Calculated properties

* V_O–S complex near the a-HfO2/a-In3GaZn2O8 interface, d_int = 0.1 Å (in a-HfO2, from interface #1): HSE06 (remark: one site in one model; one charge is only metastable; the glass itself may hold the carrier; the defect moves or rebonds away from this site; includes a wider rearrangement of the stack; its depth differs with its charge; this method missed its lab check) thermodynamic transition level ε(+4/+3) relative to the valence band maximum of amorphous In3GaZn2O8 2.27 eV
* N on O's site near the interface of amorphous Al2O3 on amorphous In3GaZn2O8, 2.4 Å into the amorphous In3GaZn2O8 from interface 1, at a site bonded to 2 Ga + 1 Zn: HSE06 (remark: one site in one model; a metastable level; the glass itself may hold the carrier; includes a wider rearrangement of the stack; not converged with the cell's size; its depth differs with its charge; this method missed its lab check) thermodynamic transition level ε(+5/+4) relative to the valence band maximum of amorphous In3GaZn2O8 2.03 eV, (+5/+4) charge transition level below the CBM of amorphous In3GaZn2O8 0.23 eV, thermodynamic transition level ε(+5/+4) relative to the valence band maximum of amorphous Al2O3 1.88 eV, (+5/+4) charge transition level below the CBM of amorphous Al2O3 3.56 eV